Simulation summary

1. CaPtZn3 [Cmcm], (110) surface, 10.3 Å film: r²SCAN surface energy 1.0 J/m2
2. orthorhombic Pt2SnBi [Pmmn, orthorhombic]: r²SCAN formation energy -0.4 eV per atom